First-principles data

Q: What does DFT (r2SCAN) give for Y3RuGe3 (C2/m)?
A: The reflectance (450 nm) is 45 %, the reflectance (550 nm) is 42 %, the reflectance (633 nm) is 40 % and the reflectance (650 nm) is 40 %.

Task: estimate the DFT (r2SCAN) result for Y2Co3 (Cmce).
Answer: nearest neighbours (Co–Co) 2.32 Å and nearest neighbours (Y–Co) 2.85 Å

Task: estimate the DFT (r2SCAN) result for K2Re3C2N2Se5 (P21/c).
Answer: mean Bader basin volume (K) 23.0 Å³, mean Bader basin volume (Re) 14.1 Å³, mean Bader basin volume (C) 11.9 Å³, mean Bader basin volume (N) 23.2 Å³ and mean Bader basin volume (Se) 33.4 Å³

Q: What does DFT (r2SCAN) give for Y6Ni2Pd (Immm)?
A: The formation energy is -0.4 eV per atom.

Q: What does DFT (r2SCAN) give for Sr2Pd15Bi2 (R-3m)?
A: The theoretical band gap is 0.0 eV.

Q: What does DFT (r2SCAN) give for ErRuGa3 (Pm-3m)?
A: The formation energy is -0.6 eV per atom.

Task: estimate the DFT (r2SCAN) result for BaCaAg2In2 (P-3m1).
Answer: mean Bader basin volume (Ba) 31.6 Å³, mean Bader basin volume (Ca) 14.3 Å³, mean Bader basin volume (Ag) 30.5 Å³ and mean Bader basin volume (In) 32.3 Å³

Task: estimate the DFT (r2SCAN) result for Sr2Ir3AuSn4 (P-4m2).
Answer: electrons per atom (filled shells, Sn 5p) 2.9 and band centre from the Fermi level (filled shells, Sn 5p) -3.35 eV